Q: What does HSE06 give for trigonal LiNbO3 ((0001) in-plane biaxial strain of -2%)?
A: The calculated band gap is 5.04 eV.
Experiment gives unstrained LiNbO3 (trigonal, R3c) a band gap of 4.2 eV (single crystal).

Q: What does PBEsol give for HfTa5N6 (space group #187) (with the lattice vectors of HfZr5N6)?
A: The mean density of states in a window of roughly ±0.4 eV centred on E_F is 0.315 states/eV per atom.

Task: estimate the r2SCAN result for WZ InAs ([0001] axis strained uniaxially by -1.6%).
Answer: energy difference ΔE with respect to the unstrained lattice 2.339 meV per atom and uniaxial stress σ (positive in tension) -1.643 GPa

Q: What does HSE06 give for CsCa2TaO5 (space group Immm) (on the lattice of RbCa2TaO5)?
A: The calculated band gap is 4.83 eV.

Q: What does PBEsol give for AlIn3AsSb3 (space group #25)?
A: The ΔE_f is -0.11 eV/atom.

Task: estimate the DSH result for C4Te6 (space group P21/c).
Answer: calculated E_g (direct) 1.041 eV

Q: What does HLE16 give for NaH3N3C3O3Cl (space group R3m) (-1.5% biaxial strain in the (0001) plane)?
A: The calculated band gap is 4.78 eV.

Q: What does r2SCAN give for BaAg2SiTeS2Se (space group Cm)?
A: The calculated band gap is 1.14 eV.